Simulation summary

We ran r²SCAN with independent particles and HSE06's gap, at 532 nm on gallium antimonate (space group P2₁2₁2) (gap: HSE06, wavelength: 532, thickness: 500) and found that its index of refraction at λ = 532 nm (if hν is below the direct bandgap) is 2.01 and its birefringence at 532 nm (if below the direct band gap) is 0.034. When Cd₂B₅O₉I·H₂O (space group P1) (gap: HSE06, wavelength: 532, thickness: 500) is calculated with PBEsol with independent particles and HSE06's gap, at 532 nm, the index of refraction at λ = 532 nm (if hν is below the direct bandgap) is 1.91 and the birefringence at 532 nm (if below the direct band gap) is 0.056.